Computed values

V3Ni13Cu2 (space group Cmmm, orthorhombic); r2SCAN (remark: the magnetic order is undecided); net spin moment: 0.10 Bohr magnetons per atom
Ta7WGe16 (space group P222, orthorhombic); r2SCAN; net spin moment: 0.00 Bohr magnetons per atom
Mg32CrV7O40 (space group P2/m, monoclinic); r2SCANh (remark: the magnetic order is undecided); net spin moment: 0.01 Bohr magnetons per atom
Ca3AgSi3 (space group Imm2, orthorhombic); r2SCAN; net spin moment: 0.00 Bohr magnetons per atom
IrTaO4 (space group I41md, tetragonal); r2SCAN; net spin moment: 0.00 Bohr magnetons per atom
Ca2Mo3O8 (space group P63mc); r2SCAN; net spin moment: 0.00 Bohr magnetons per atom
tetragonal Pt3Al (space group P4/mbm, tetragonal); r2SCAN; net spin moment: 0.00 Bohr magnetons per atom
Li3(CO3)(OH) (space group P21/c, monoclinic); HSE06+D3; net spin moment: 0.00 Bohr magnetons per atom
Li2Ag3Zn2AlF12 (space group I41/a, tetragonal); r2SCAN; net spin moment: 0.00 Bohr magnetons per atom
Be12GeSi8B3C9N3 (space group P63cm, hexagonal); r2SCAN; net spin moment: 0.00 Bohr magnetons per atom
BiInSe3 (space group R3m, rhombohedral); HSE06; net spin moment: 0.00 Bohr magnetons per atom
Sc2MoGaC2 (space group P63/mmc); r2SCAN; net spin moment: 0.00 Bohr magnetons per atom